Computed values

compound & case & functional & remark & average S-Si bond length to the surface [angstrom] & mean Bader charge of the largest adsorbed fragment of a molecule [e] & Δμ per cell vs. the uninhibited surface (positive for positive end outward) [e Å] \\
\hline
amorphous Si₃N₄ with surface densities of 4.3 NH₂ and 4.3 NH per nm² & inhibitor layer of 1,2-ethanedithiol (bound by ethanedithiol + NH2* → C2H5S2* + NH3), 1.16 nm² surface unit cell, packing density 0.9 molecules/nm² & r2SCAN+rVV10 & one patch of a glass that a learned potential made; the slab has a lower form; this layer may not form & 2.19 & -0.73 & -0.26 \\
Si(100)-(2×1), with one NH2 and one H on each dimer, and every NH2 on the same side of the row & inhibitor layer of butanethiol (bound by BuSH + NH2* → C4H9S* + NH3), 1.18 nm² cell, 0.8 molecules per nm² & r2SCAN+rVV10 & this layer may not form & 2.15 & -0.70 & 0.05 \\